DFT results

r2SCAN + one-dimensional multiphonon theory with HSE06 coupling gives the complex formed by a substitutional gallium impurity and a substitutional selenium impurity in diamond cubic Si (net spin 0 μB at charge +1 and 1 μB at charge 0) (remark: depends on the cell's size; from an extrapolated curve; other routes probably dominate; such values missed their lab check badly, and real capture can be far faster) a direct multiphonon capture cross-section at 300 K (electron capture at charge +1) of 4.7e-15 cm².
DD-r2SCAN + one-dimensional multiphonon theory with HSE06 coupling gives the carbon interstitial in monoclinic ZrO₂ (net spin 0 μB at charge +4 and 1 μB at charge +3, in a metastable form at charge +4) (remark: one charge is never the lowest (negative U); the host also self-traps holes; the repulsion is overstated; depends on where the coupling is taken; such values missed their lab check badly, and real capture can be far faster) a direct multiphonon capture cross-section at 300 K (hole capture at charge +3) of 1.1e-21 cm².
HISS + one-dimensional multiphonon theory with HSE06 coupling gives germanium at the lanthanum position in hexagonal La₂O₃ in P3̄m1 (net spin 1 μB at charge 0 and 0 μB at charge -1, in a metastable form at charge 0) (remark: one charge is never the lowest (negative U); the host also self-traps holes; other routes probably dominate; such values missed their lab check badly, and real capture can be far faster) a direct multiphonon capture cross-section at 300 K (hole capture at charge -1) of 8.9e-20 cm².
HSE06 + one-dimensional multiphonon theory predicts that the complex formed by a substitutional sulfur impurity and a substitutional tin impurity in α-Ge (net spin 0 μB at charge +2 and 1 μB at charge +1) (remark: other routes probably dominate; such values missed their lab check badly, and real capture can be far faster) has a direct multiphonon capture cross-section at 300 K (hole capture at charge +1) of 6.1e-22 cm², a direct multiphonon capture cross-section at 150 K (hole capture at charge +1) of 1.2e-24 cm², a direct multiphonon capture cross-section at 450 K (hole capture at charge +1) of 1.7e-20 cm², a direct multiphonon capture coefficient at 300 K (hole capture at charge +1) of 1.1e-14 cm³/s and an activation energy of the capture cross-section near 300 K (hole capture at charge +1) of 0.23 eV.
r2SCAN + one-dimensional multiphonon theory with HSE06 coupling predicts that the complex formed by zinc at the aluminum position and the hydrogen interstitial in alpha-Al₂O₃ (net spin 1 μB at charge -1 and 0 μB at charge -2) (remark: one charge is never the lowest (negative U); the pair isn't bound at some charges; other routes probably dominate; such values missed their lab check badly, and real capture can be far faster) has a direct multiphonon capture cross-section at 300 K (hole capture at charge -2) of 1.1e-22 cm².
HSE06 + one-dimensional multiphonon theory gives the complex formed by magnesium at the hafnium position and the hydrogen interstitial in ordered Hf₀.₅Zr₀.₅O₂ in Pc (net spin 1 μB at charge 0 and 0 μB at charge -1, in a metastable form at charge 0) (remark: one charge is never the lowest (negative U); the host also self-traps holes; from an extrapolated curve; near or past the s-wave limit, so it only shows fast capture; such values missed their lab check badly, and real capture can be far faster) a direct multiphonon capture cross-section at 300 K (hole capture at charge -1) of 2.8e-14 cm², a direct multiphonon capture cross-section at 150 K (hole capture at charge -1) of 1.7e-14 cm², a direct multiphonon capture cross-section at 450 K (hole capture at charge -1) of 3.4e-14 cm², a direct multiphonon capture coefficient at 300 K (hole capture at charge -1) of 2e-07 cm³/s and an activation energy of the capture cross-section near 300 K (hole capture at charge -1) of 0.02 eV.
r2SCAN + one-dimensional multiphonon theory with HSE06 coupling predicts that Sn on Ga's site next to a vacancy of O in beta-Ga2O3 in C2/m (on the Ga site with 6 O neighbours at a mean 2.00 Å and the O site with 4 Ga neighbours at a mean 2.01 Å, net spin 1 μB at charge +2 and 0 μB at charge +1, in a metastable form at charge +2 and +1) (remark: one charge is never the lowest (negative U); the pair isn't bound at some charges; from an extrapolated curve; near or past the s-wave limit, so it only shows fast capture; such values missed their lab check badly, and real capture can be far faster) has a direct multiphonon capture cross-section at 300 K (electron capture at charge +2) of 1.6e-12 cm².
HISS + one-dimensional multiphonon theory with HSE06 coupling predicts that B on C's site next to Mg on Si's site in 4H-SiC in P63mc (on the hexagonal site of C and the hexagonal site of Si, net spin 0 μB at charge +3 and 1 μB at charge +2, in a metastable form at charge +2) (remark: it has rearranged away from the named sites; the same atoms are lower as another defect; one charge is never the lowest (negative U); from an extrapolated curve; other routes probably dominate; such values missed their lab check badly, and real capture can be far faster) has a direct multiphonon capture cross-section at 300 K (electron capture at charge +3) of 1.7e-21 cm².
r2SCAN + one-dimensional multiphonon theory with HSE06 coupling gives osmium at the tin position in rutile SnO₂ in P4₂/mnm (net spin 2 μB at charge +2 and 3 μB at charge +1, in a metastable form at charge +2) (remark: a lower electronic state was found; other routes probably dominate; depends on where the coupling is taken; such values missed their lab check badly, and real capture can be far faster) a direct multiphonon capture cross-section at 300 K (electron capture at charge +2) of 6.9e-20 cm².
HSE06 + one-dimensional multiphonon theory gives the complex formed by beryllium at the aluminum position and the hydrogen interstitial in wurtzite AlN in P6₃mc (net spin 1 μB at charge -1 and 0 μB at charge -2) (remark: one charge is never the lowest (negative U); the pair isn't bound at some charges; other routes probably dominate; depends on where the coupling is taken; such values missed their lab check badly, and real capture can be far faster) a direct multiphonon capture cross-section at 300 K (hole capture at charge -2) of 7.1e-19 cm², a direct multiphonon capture cross-section at 150 K (hole capture at charge -2) of 9.6e-19 cm², a direct multiphonon capture cross-section at 450 K (hole capture at charge -2) of 1.1e-18 cm², a direct multiphonon capture coefficient at 300 K (hole capture at charge -2) of 6.6e-12 cm³/s and an activation energy of the capture cross-section near 300 K (hole capture at charge -2) of 0.01 eV.
r2SCAN + one-dimensional multiphonon theory with HSE06 coupling predicts that the complex formed by carbon at the silicon position and a missing oxygen atom in alpha-quartz SiO₂ in P3₂21 (net spin 0 μB at charge 0 and 1 μB at charge -1, in a metastable form at charge 0) (remark: it has rearranged away from the named sites; such values missed their lab check badly, and real capture can be far faster) has a direct multiphonon capture cross-section at 300 K (electron capture at charge 0) of 5.1e-18 cm².
HISS + one-dimensional multiphonon theory with HSE06 coupling gives the complex formed by carbon at the arsenic position and a missing gallium atom in cubic GaAs (net spin 1 μB at charge -1 and 2 μB at charge -2, in a metastable form at charge -1) (remark: may be a broken-symmetry spin state; the pair isn't bound at some charges; the carrier changes its orbital on the way; from an extrapolated curve; near or past the s-wave limit, so it only shows fast capture; such values missed their lab check badly, and real capture can be far faster) a direct multiphonon capture cross-section at 300 K (hole capture at charge -2) of 8.1e-14 cm².
HSE06 + one-dimensional multiphonon theory predicts that Si on Hf's site next to W on Hf's site in monoclinic HfO2 in P21/c (net spin 1 μB at charge +1 and 2 μB at charge 0, in a metastable form at charge 0) (remark: other routes probably dominate; such values missed their lab check badly, and real capture can be far faster) has a direct multiphonon capture cross-section at 300 K (electron capture at charge +1) of 4.4e-15 cm², a direct multiphonon capture cross-section at 150 K (electron capture at charge +1) of 5.1e-15 cm², a direct multiphonon capture cross-section at 450 K (electron capture at charge +1) of 5.3e-15 cm², a direct multiphonon capture coefficient at 300 K (electron capture at charge +1) of 4.2e-08 cm³/s and an activation energy of the capture cross-section near 300 K (electron capture at charge +1) of 0.01 eV.
HISS + one-dimensional multiphonon theory with HSE06 coupling predicts that the complex formed by tungsten at the indium position and a missing gallium atom in indium gallium zinc oxide InGaZnO₄ in P2/m (with its cations ordered, on the In site with 6 O neighbours at a mean 2.19 Å, net spin 2 μB at charge +2 and 1 μB at charge +1) (remark: from an extrapolated curve; such values missed their lab check badly, and real capture can be far faster) has a direct multiphonon capture cross-section at 300 K (hole capture at charge +1) of 1.3e-17 cm².
DD-r2SCAN + one-dimensional multiphonon theory with HSE06 coupling predicts that the tantalum interstitial in α-GaN (net spin 1 μB at charge +2 and 0 μB at charge +1, in a metastable form at charge +2) (remark: the same atoms are lower as another defect; such values missed their lab check badly, and real capture can be far faster) has a direct multiphonon capture cross-section at 300 K (electron capture at charge +2) of 1e-15 cm².
HISS + one-dimensional multiphonon theory with HSE06 coupling predicts that the complex formed by a missing indium atom and a missing oxygen atom in c-In₂O₃ (on the In site with 6 O neighbours at a mean 2.19 Å, net spin 2 μB at charge +3 and 1 μB at charge +2) (remark: the same atoms are lower as another defect; other routes probably dominate; such values missed their lab check badly, and real capture can be far faster) has a direct multiphonon capture cross-section at 300 K (electron capture at charge +3) of 1.9e-19 cm².
DD-r2SCAN + one-dimensional multiphonon theory with HSE06 coupling predicts that the complex formed by carbon at the silicon position and germanium at the silicon position in β-Si₃N₄ in P6₃/m (net spin 1 μB at charge +1 and 0 μB at charge 0, in a metastable form at charge 0) (remark: one vibration describes it poorly; from an extrapolated curve; such values missed their lab check badly, and real capture can be far faster) has a direct multiphonon capture cross-section at 300 K (hole capture at charge 0) of 7.1e-15 cm².
r2SCAN + one-dimensional multiphonon theory with HSE06 coupling predicts that vanadium (V, which isn't a vacancy) on Ge's site in rutile GeO2 in P42/mnm (net spin 0 μB at charge +1 and 1 μB at charge 0) (remark: other routes probably dominate; such values missed their lab check badly, and real capture can be far faster) has a direct multiphonon capture cross-section at 300 K (electron capture at charge +1) of 7.2e-21 cm² and a direct multiphonon capture cross-section at 300 K (hole capture at charge 0) of 2.8e-21 cm².
HSE06 + one-dimensional multiphonon theory gives vanadium at the titanium position in anatase (TiO₂) (net spin 0 μB at charge +1 and 1 μB at charge 0) (remark: the carrier changes its orbital on the way; the host also self-traps holes; such values missed their lab check badly, and real capture can be far faster) a direct multiphonon capture cross-section at 300 K (hole capture at charge 0) of 1.1e-20 cm², a direct multiphonon capture cross-section at 150 K (hole capture at charge 0) of 6.1e-21 cm², a direct multiphonon capture cross-section at 450 K (hole capture at charge 0) of 2.8e-20 cm², a direct multiphonon capture coefficient at 300 K (hole capture at charge 0) of 1.1e-13 cm³/s and an activation energy of the capture cross-section near 300 K (hole capture at charge 0) of 0.05 eV.
DD-r2SCAN + one-dimensional multiphonon theory with HSE06 coupling predicts that antimony on the gallium site in GaSb-I (net spin 0 μB at charge +2 and 1 μB at charge +1) (remark: from an extrapolated curve; other routes probably dominate; such values missed their lab check badly, and real capture can be far faster) has a direct multiphonon capture cross-section at 300 K (electron capture at charge +2) of 8.9e-19 cm².
HSE06 + one-dimensional multiphonon theory predicts that N on O's site next to a vacancy of Zn in wurtzite ZnO in P63mc (net spin 2 μB at charge +1 and 1 μB at charge 0, in a metastable form at charge +1) (remark: one charge is never the lowest (negative U); from an extrapolated curve; such values missed their lab check badly, and real capture can be far faster) has a direct multiphonon capture cross-section at 300 K (hole capture at charge 0) of 6.3e-18 cm², a direct multiphonon capture cross-section at 150 K (hole capture at charge 0) of 3.6e-18 cm², a direct multiphonon capture cross-section at 450 K (hole capture at charge 0) of 9.7e-18 cm², a direct multiphonon capture coefficient at 300 K (hole capture at charge 0) of 5.6e-11 cm³/s and an activation energy of the capture cross-section near 300 K (hole capture at charge 0) of 0.03 eV.
DD-r2SCAN + one-dimensional multiphonon theory with HSE06 coupling predicts that a missing zirconium atom in zircon (ZrSiO₄) (net spin 1 μB at charge -1 and 0 μB at charge -2) (remark: one charge is never the lowest (negative U); the carrier changes its orbital on the way; from an extrapolated curve; near or past the s-wave limit, so it only shows fast capture; such values missed their lab check badly, and real capture can be far faster) has a direct multiphonon capture cross-section at 300 K (hole capture at charge -2) of 2.9e-13 cm².